Calculated properties

With MACE-MPA-0 (machine-learned potential), we obtain for the Sc-Zr-Al compound ScZr3Al12 (P4mm, #99) a formation energy of -0.46 eV/atom.

With PBE+D3(BJ), we obtain for the cadmium tin zinc oxide Cd2SnZnO4 (Pmm2, #25) (-1.5% uniaxial strain along [001]) a volume of 15.5 Å³/atom.

Calculations on Li6SiWTe8 (P-42m, #111) (-1.6% biaxial strain in the (001) plane) with r2SCAN+rVV10 yield an energy relative to the unstrained cell of 1.106 meV/atom and a mean in-plane stress, positive in tension of -0.347 GPa.

With r²SCAN, we obtain for the zirconium tantalum tungsten carbide ZrTa2WC4 (Cmmm, #65) (+3% biaxial strain in the (010) plane, other dimensions held) a density of states within about 0.2 eV of the Fermi level of 0.312 states/eV per atom.

Calculations on TaNb2CN2 (P-6m2) with TPSS yield a calculated band gap of 0.00 eV.

With SevenNet-l3i5 (machine-learned potential), we obtain for Ni2GeSi (Pmc21) (+3% biaxial strain in the (001) plane) an energy relative to the unstrained cell of 9.442 meV/atom and a mean in-plane stress, positive in tension of 3.998 GPa.

With PBE+D3(BJ), we obtain for gold monobromide (P42/ncm, #138) (-0.75% uniaxial strain along [100]) an electron effective mass of 0.67 m_e.

Calculations on Ag2As2S3Te3 (Cm) with MACE-MPA-0 (machine-learned potential) yield a volume of 30.1 Å³/atom.

Calculations on Cd3S2Te (P3m1, #156) with WC yield a volume of 27.6 Å³/atom.

With GLLB-SC, we obtain for ordered In0.25Ga0.75P (Cm, #8) (+2.4% biaxial strain in the (100) plane) an electron effective mass of 0.15 m_e.

Calculations on cubic double perovskite BYNO (+5.4% shear strain between [110] and [001]) with PBE yield a lowest optical phonon at the zone centre (negative if imaginary) of -83.94 cm⁻¹.

Calculations on ordered Si0.5Ge0.125Sn0.375 (Cmm2, #35) (+0.8% biaxial strain in the (001) plane) with r²SCAN yield a longest distance from Ge to its first shell of neighbours of 2.639 Å and a strain normal to the (001) plane of -0.649 %.

Calculations on the cadmium mercury zinc telluride CdHgZnTe3 (Cm, #8) with r2SCAN+rVV10 (remark: doubtful: it includes the strain energy of another functional's geometry) yield a formation energy of -0.39 eV/atom.

With PBEsol, we obtain for TaNb7N8 (Fmm2) (-2% uniaxial strain along [001]) a longest distance from Nb to its first shell of neighbours of 2.220 Å and a mean transverse strain of 0.469 %.

Calculations on GeTi3O8 (C2/m, #12) with PBE yield a volume of 10.5 Å³/atom.

Calculations on B2 BePd (Pm-3m, #221) with PBE yield a density of states within about 0.2 eV of the Fermi level of 0.415 states/eV per atom and a mean Fermi velocity of 5.635 10⁵ m/s.

With PBE, we obtain for W2MoS4Se2 (Cm, #8) (remark: doubtful) an electron effective mass of 0.57 m_e.

With PET-OMAD-S+D3(BJ) (machine-learned potential), we obtain for BiSbSe2Te (R3m, #160) (+2.4% biaxial strain in the (0001) plane) a volume of 27.6 Å³/atom.

Calculations on CrTiSiN (R3m, #160) (+1% biaxial strain in the (0001) plane) with MACE-MPA-0 (machine-learned potential) yield an energy relative to the unstrained cell of 1.609 meV/atom and a mean in-plane stress, positive in tension of 2.264 GPa.

Calculations on InTe (P63/mmc) with PBE+D3(BJ) yield a lattice constant a of 4.310 Å, a lattice constant c of 17.54 Å, a density of 5.707 g/cm³, a mean distance to the nearest neighbour of 2.822 Å, a shortest distance from In to its first shell of neighbours of 2.786 Å and a longest distance from In to its first shell of neighbours of 2.859 Å. As measured, InTe (tetragonal, I4/mcm) has a density of 6.29 g/cm³.

Calculations on the Co-Ru-Pt-Cu compound Co2RuPtCu4 (P4mm, #99) with PBE yield a formation energy of 0.08 eV/atom.

With PET-MAD-S 1.6 (machine-learned potential), we obtain for L12 PaIr3 (+1.2% biaxial strain in the (001) plane) an energy relative to the unstrained cell of 6.907 meV/atom and a mean in-plane stress, positive in tension of 5.178 GPa.

Calculations on ordered WS1.5Se0.5 (P21/m, #11) with PET-OMat-S+D3(BJ) (machine-learned potential) yield a volume of 18.3 Å³/atom.

With BLYP, we obtain for Fe3PtB4 (Pm) a spin polarisation near the Fermi level of -59.72 % and a largest spin moment on one atom of 1.373 μB.